First-principles data

Within DFT (PBEsol), the Al contact on GaP(110) with 3 monolayers of Si in between is found to have a log10 of the density of mid-gap states of 13.38 per eV and cm² and a work of separation of 2.36 J/m².

the Al contact to GaP(110) via As-capped 2-atomic-layer AlP was studied in DFT (PBEsol), where its log10 of the density of mid-gap states equals 13.37 per eV and cm² and its work of separation equals 1.48 J/m².

Ti/MgS(3 ML)/Si(110) was studied in DFT (PBEsol), where its log10 of the density of mid-gap states equals 12.85 per eV and cm² and its work of separation equals 1.45 J/m².

the Ti contact on GaP(110) with 3 monolayers of Si in between was studied in DFT (PBEsol), where its log10 of the density of mid-gap states equals 13.28 per eV and cm² and its work of separation equals 3.19 J/m².

Within DFT (PBEsol), Pd on 2-plane MgS on InP(110) is found to have a log10 of the density of mid-gap states of 13.41 per eV and cm², a work of separation of 1.25 J/m² and a pinning slope S of 0.48.

Ag/H/1-layer Si/GaP(110) was studied in DFT (PBEsol), where its log10 of the density of mid-gap states equals 13.62 per eV and cm² and its work of separation equals 0.312 J/m².

Within DFT (PBEsol), Ti/AlP(3 ML)/Si(110) is found to have a log10 of the density of mid-gap states of 13.58 per eV and cm², a work of separation of 2.06 J/m² and a pinning slope S of 0.12.

the Ca contact on GaP(110) with 3 monolayers of Si in between was studied in DFT (PBEsol), where its log10 of the density of mid-gap states equals 13.32 per eV and cm² and its work of separation equals 3.00 J/m².

Al/AlP(1 ML)/Si(110) was studied in DFT (PBEsol), where its log10 of the density of mid-gap states equals 13.99 per eV and cm² and its work of separation equals 2.04 J/m².

Within DFT (PBEsol), the GaP(110) surface with an overlayer of lanthanum is found to have a log10 of the density of mid-gap states of 14.32 per eV and cm² and a work of separation of 3.10 J/m².

Ag on H-terminated Si(110) was studied in DFT (PBEsol), where its log10 of the density of mid-gap states equals 14.01 per eV and cm² and its work of separation equals 0.335 J/m².

Within DFT (PBEsol), Pt on 2-plane AlP on Si(110) is found to have a log10 of the density of mid-gap states of 13.90 per eV and cm², a work of separation of 1.90 J/m² and a pinning slope S of 0.072.

Zn/P/2-layer Si/GaP(110) was studied in DFT (PBEsol), where its log10 of the density of mid-gap states equals 13.43 per eV and cm² and its work of separation equals 1.28 J/m².